Calculated properties

| Formula | Space group | Case | Method | Remark | Result |
|---|---|---|---|---|---|
| Pb3Sn2HgTe6 | Pm | neutral Sn vacancy (site 1 of 2), 24-atom cell | HSE06 hybrid DFT | - | density of states within about 0.4 eV of the Fermi level 0.309 states/eV per atom |
| RuRh₃Co₂Al₆ | P4/mmm | neutral V(Co), 48-atom cell | GGA-PBEsol | - | density of states within about 0.4 eV of the Fermi level 0.384 states/eV per atom; spin polarisation near the Fermi level 1.82 %; net spin moment of the cell 0.381 μB; largest spin moment on one atom 0.199 μB |
| Sc₃NiAu₂ | P-3m1 | (10-10) slab, 12.1 Å film | HSEsol | - | work function 3.4 eV |
| IrNiCu₂Al₄ | Cmm2 | Pt(Ir), 1 in 4 | r2SCAN meta-GGA | - | lattice constant a 5.189 Å; lattice constant b 7.756 Å; lattice constant c 5.168 Å; mean distance from the doped site to its 12 nearest neighbours 2.674 Å; change in volume per atom 0.448 % |
| SrLuF₅ | C2/c | - | HSE06 hybrid DFT | - | volume 14 Å³/atom |
| TiBi2FeO6 | R3 | neutral O vacancy (4-fold site), 30-atom cell | HSE06 hybrid DFT | - | mean outward shift of the defect site's first shell of neighbours -0.007 Å; largest shift of a host atom 0.436 Å |
| BaMg2AuAg | I4mm | - | PET-OMAD-S (machine-learned potential) | without LO-TO splitting | highest zone-center phonon frequency 238 cm-1 |
| Rb₂MgFeH₆ | P-3m1 | - | PET-OMat-S (machine-learned potential) | - | elastic constant C44 5.76 GPa; Poisson's ratio (Hill average) 0.257; longitudinal speed of sound in a polycrystal 3.713 km/s; transverse speed of sound in a polycrystal 2.125 km/s; elastic Debye temperature 281.5 K |
| Pd₂Sn₄Sb | R-3m | neutral Sn(Sb), 28-atom cell | HISS | - | density of states within about 0.4 eV of the Fermi level 0.376 states/eV per atom |
| Cd3HgSe2S2 | Amm2 | - | PET-OMat-S (machine-learned potential) | - | shear modulus (Hill average) 15.90 GPa; Young's modulus (Hill average) 42.92 GPa; highest zone-centre vibration of the computed cell 249.3 cm⁻¹; energy of mixing from Cd3HgS4 and Cd3HgSe4 in the Amm2 structure 5.393 meV/atom; Poisson's ratio (Hill average) 0.350; longitudinal speed of sound in a polycrystal 3.507 km/s |
| Fe₄Ge | I4/m | (110) slab, 13.1 Å film | HSE06 hybrid DFT | - | theoretical band gap 0.0 eV |
| ScSe | P-6m2 | (11-20) slab, 16.3 Å film | r2SCAN meta-GGA | - | mean distance to the nearest neighbour 2.708 Å; distance between the film's outermost nuclei 14.98 Å; shortest distance between two atoms 2.617 Å |
| FrLi₂As | - | film, in (010) orientation,, about 14 Å thick (on the ordered crystal's own axes) | HSE06 hybrid DFT | - | ionization energy 3.0 eV |
| WSeO6 | R-3 | - | EV93 | - | mean electron effective mass 0.87 m_e |
| Sc2Co3Al | P63/mmc | (10-10) surface, 13.0 Å film | r2SCAN meta-GGA | - | net magnetic moment 0.5 μB/atom |
| Cu3Au-type Pt₃Sn | - | - | vdW-DF2 | - | density of states within about 0.4 eV of the Fermi level 0.404 states/eV per atom |
| Ti₃SnO₈ | P2 | Cl(O) (site 2 of 4), 1 in 32 | SevenNet-0 (machine-learned potential) | - | substitution energy 2.6 eV |
| AuAg₂ | I4/mmm | neutral Ag(Au), 27-atom cell | r2SCAN meta-GGA | - | mean outward shift of the defect site's first shell of neighbours -0.005 Å; largest shift of a host atom 0.007 Å |
| Cr₂Rh₃Zn | P4/mmm | (110) slab, 8.5 Å film | GGA-PBEsol | - | mean distance to the nearest neighbour 2.512 Å; distance between the film's outermost nuclei 6.808 Å; shortest distance between two atoms 2.462 Å |
| Mn4FeGe3 | P-31m | neutral Ge vacancy, 32-atom cell, from the pure elements | HSE06 hybrid DFT | doubtful: it includes the strain energy of another functional's geometry | formation energy 1.0 eV |
| MgY₂Ga₂ | P4/mbm | (100) slab, 14.6 Å film | vdW-DF3-opt2 | - | work function 3.5 eV |
| Y4AuAl3 | P4/mmm | (110) surface, 12.6 Å film | r2SCAN meta-GGA | - | mean distance to the nearest neighbour 3.056 Å; distance between the film's outermost nuclei 10.58 Å; shortest distance between two atoms 2.920 Å |
| FeCoPt₂ | I4/mmm | (100) slab, 5.7 Å film | SevenNet-l3i5 (machine-learned potential) | - | surface energy 2.4 J/m2 |
| Y₂Au₂Bi | P4/mbm | - | r2SCAN+D3(BJ) | - | density of states within about 0.2 eV of the Fermi level 0.486 states/eV per atom |